Simulation summary

## w-Ga0.75Sc0.25N with mutually compensating cation and nitrogen vacancies (4.17% and 4.17% of the respective sublattices), cell relaxed to zero stress, single Ga34Sc12N46 SQS, all units switched together via the layered hexagonal phase
r2SCAN+rVV10 results
remark: not checked against measurements; includes an atom's hop to another site
activation barrier for ferroelectric switching: 276.4 meV per formula unit
energy difference between the reversed and initial states at fixed dopant positions: 6.9 meV per formula unit